gas-phase ion-pair formation e⁻ + MgCl(OEt) → MgCl⁻ + OEt⁺ (rearranged) + e⁻ | ωB97M-V//ωB97X-D3(BJ) (remark: not checked against measurements) | thermochemical onset at 0 K: 8.67 eV
reaction (CF3)2CHOH(g) + e⁻ → CF3CH(O)CF3(g) + H⁻(g), parent molecule: hexafluoroisopropanol | r²SCAN-D4//ωB97X-D3(BJ) (remark: not checked against measurements) | thermochemical onset at 0 K: 3.74 eV
gas-phase electron-impact dissociative ionization e + PHF2 → PF2⁺ + H + 2e | ωB97M-V//ωB97X-D3(BJ) (remark: not checked against measurements) | thermochemical onset at 0 K: 11.88 eV
the gas-phase dissociative electron attachment e⁻ + SnH2(C2H4) → SnH(C2H4) + H⁻ | CCSD(T)//ωB97X-D3(BJ) (remark: not checked against measurements) | thermochemical onset at 0 K: 1.89 eV
gas-phase electron-impact dissociative ionization e + TiF4 → TiF3⁺ + F + 2e | ωB97M-V//ωB97X-D3(BJ) (remark: not checked against measurements) | thermochemical onset at 0 K: 15.04 eV
gas-phase dissociative ionization e⁻ + Ga(C5Me5)Me → GaMe + C5Me5⁺ + 2 e⁻ | ωB97M-V//ωB97X-D3(BJ) (remark: not checked against measurements) | thermochemical onset at 0 K: 7.86 eV
the gas-phase dissociative ionization e⁻ + RuH(CO)4 → Ru(CO)4 + H⁺ + 2 e⁻ | r²SCAN-D4//ωB97X-D3(BJ) (remark: not checked against measurements) | thermochemical onset at 0 K: 15.96 eV
dissociative electron attachment to gas-phase Cu(CO) giving Cu⁻ + CO | B2GP-PLYP-D3(BJ)//ωB97X-D3(BJ) (remark: not checked against measurements) | thermochemical onset at 0 K: -0.61 eV
dipolar dissociation (DD) channel e⁻ + SeO2F → O⁻ + [SeOF]⁺ + e⁻ (gas phase) | B2GP-PLYP-D3(BJ)//ωB97X-D3(BJ) (remark: not checked against measurements) | thermochemical onset at 0 K: 10.80 eV
the gas-phase dissociative ionization e⁻ + SnH2Et → SnH2 + C2H5⁺ + 2 e⁻ | ωB97M-V//ωB97X-D3(BJ) (remark: not checked against measurements) | thermochemical onset at 0 K: 9.54 eV
the gas-phase dissociative electron attachment e⁻ + Al(nPr)Cl2 → AlCl2 + nPr⁻ | ωB97M-V//ωB97X-D3(BJ) (remark: not checked against measurements) | thermochemical onset at 0 K: 3.53 eV
the gas-phase dissociative ionization e⁻ + SbMe2(SMe) → SbMe2 + SMe⁺ + 2 e⁻ | PBE0-D3(BJ)//ωB97X-D3(BJ) (remark: not checked against measurements) | thermochemical onset at 0 K: 11.64 eV
gas-phase electron-impact dissociative ionization e + GeBrI → GeBr⁺ + I + 2e | PBE0-D3(BJ)//ωB97X-D3(BJ) (remark: not checked against measurements) | thermochemical onset at 0 K: 10.14 eV
TiCl3⁺ + NH3 + 2e⁻ channel in electron ionization of gas-phase TiCl3(NH3) | r²SCAN-D4//ωB97X-D3(BJ) (remark: not checked against measurements) | thermochemical onset at 0 K: 9.83 eV
the gas-phase dissociative ionization e⁻ + ZnMe(NHMe) → Zn(NHMe)⁺ + CH3 + 2 e⁻ | CCSD(T)//ωB97X-D3(BJ) (remark: not checked against measurements; a ground state's spin is unsure; spin-contaminated) | thermochemical onset at 0 K: 11.07 eV
polar dissociation of an isolated GaCl(AsH3) molecule to GaCl⁻ and AsH3⁺ by electron impact | r²SCAN-D4//ωB97X-D3(BJ) (remark: not checked against measurements) | thermochemical onset at 0 K: 9.51 eV
the gas-phase dissociative electron attachment e⁻ + CF3CF2CH3 → CH3CF2⁻ + CF3, parent molecule: 1,1,1,2,2-pentafluoropropane | ωB97M-V//ωB97X-D3(BJ) (remark: not checked against measurements) | thermochemical onset at 0 K: 3.41 eV
dipolar dissociation (DD) channel e⁻ + ZrClBr2 → Br⁻ + [ZrClBr]⁺ + e⁻ (gas phase) | PBE0-D3(BJ)//ωB97X-D3(BJ) (remark: not checked against measurements) | thermochemical onset at 0 K: 8.46 eV
gas-phase dissociative electron attachment e⁻ + Zn(allyl)Cl → ZnCl + allyl⁻ | PBE0-D3(BJ)//ωB97X-D3(BJ) (remark: not checked against measurements) | thermochemical onset at 0 K: 1.95 eV
gas-phase dissociative electron attachment e⁻ + InMe2(OSiMe3) → InMe2 + OSiMe3⁻ | r²SCAN-D4//ωB97X-D3(BJ) (remark: not checked against measurements) | thermochemical onset at 0 K: 1.22 eV
gas-phase dissociative electron attachment e⁻ + MoO2Cl(NEtMe) → MoO2(NEtMe) + Cl⁻ | ωB97M-V//ωB97X-D3(BJ) (remark: not checked against measurements) | thermochemical onset at 0 K: 0.66 eV
gas-phase ion-pair formation e⁻ + AsMe2(NCO) → AsMe2⁺ + NCO⁻ + e⁻ | CCSD(T)//ωB97X-D3(BJ) (remark: not checked against measurements) | thermochemical onset at 0 K: 7.82 eV
dissociative electron attachment to gas-phase TaCl3(OH) forming OH⁻ and TaCl3 | r²SCAN-D4//ωB97X-D3(BJ) (remark: not checked against measurements; a ground state's spin is unsure) | thermochemical onset at 0 K: 3.27 eV
dissociative electron attachment to gas-phase Co(SiCl3)(CO) forming SiCl3⁻ and Co(CO) | PBE0-D3(BJ)//ωB97X-D3(BJ) (remark: not checked against measurements) | thermochemical onset at 0 K: 0.21 eV